Simulation summary

Calculations on Li3NdBi2 (P-3m1) with DFT-PBEsol yield a net spin moment of 0.54 Bohr magnetons per atom.
With vdW-DF2, we obtain for a (100)-oriented surface of CoPt8 (No. 139) (4.1 Å film) a net spin moment of 0.60 Bohr magnetons per atom.
Calculations on Fe4RhPd4 (I4/mmm) with DFT-HSE06 yield a net spin moment of 1.76 Bohr magnetons per atom.
With DFT-HSE06, we obtain for a (100)-oriented surface of Hf2TiCrN4 (No. 119) (10.9 Å film) (remark: doubtful) a net spin moment of 0.36 Bohr magnetons per atom.
Calculations on a (010)-oriented surface of TiVO4 (No. 11) (11.0 Å film) with LDA+U yield a net spin moment of 0.17 Bohr magnetons per atom.
Calculations on AlB2-type TbB2 with MGGAC yield a net spin moment of 2.14 Bohr magnetons per atom.
With DFT-r2SCAN, we obtain for the (101) surface of CaCoSb2 (P4/nmm) (7.8 Å film) a net spin moment of 0.56 Bohr magnetons per atom.
With DFT (LDA), we obtain for the (010) surface of Rb2TiF5 (Immm) (6.3 Å film) a net spin moment of 0.12 Bohr magnetons per atom.
With BEEF-vdW, we obtain for Fe4Pt3CuNi (No. 8) a net spin moment of 1.43 Bohr magnetons per atom.
Calculations on EuIrPt (Imma) with vdW-DF-cx+U+SOC yield a net spin moment of 2.28 Bohr magnetons per atom.
With mTASK, we obtain for KH2MnPO5 (No. 31) (remark: not the ground state) a net spin moment of 0.50 Bohr magnetons per atom.
With DFT-PBEsol, we obtain for the (100) surface of PuSbTe (P4/nmm) (4.3 Å film) a net spin moment of 1.67 Bohr magnetons per atom.